Computed values

Formula & Symmetry & System & Method & Remark & Result \\
\hline
ordered AlP$_{0.5}$As$_{0.5}$ & P3m1 & neutral aluminum vacancy defect (VAl) (next to 3 As and 1 P), supercell of 36 atoms & r²SCAN & doubtful: the moment doesn't fit the electron count, so bands are partly filled on this k-mesh & M$_{tot}$ per cell 1.221 μB; maximum site-projected spin moment 0.269 μB \\
SnSi4Ge5 & Cm & neutral Si-on-Ge antisite (site 4 of 5), 30-atom cell & LDA & - & average nearest-neighbor outward relaxation at the defect site -0.036 angstrom; largest atomic shift in the host crystal 0.037 angstrom \\
ordered Mg$_{0.5}$Zn$_{0.5}$O(0 0 1) surface & I4$_{1}$/amd & 4.3 Å slab & PBEsol & - & ⟨d$_{NN}$⟩ 2.108 angstrom; extent of the slab's atomic coordinates along the surface normal 2.258 angstrom; shortest interatomic distance 2.098 angstrom \\
ordered CdSe$_{0.5}$Te$_{0.5}$ & R3m & aluminum replacing cadmium (AlCd) (next to 3 Se and 1 Te), substituted fraction x = 1/14 & PBE & - & a 4.536 angstrom; c 22.10 angstrom; average distance from the impurity site to the 4 nearest atoms 2.543 angstrom; relative change in volume per atom -0.309 % \\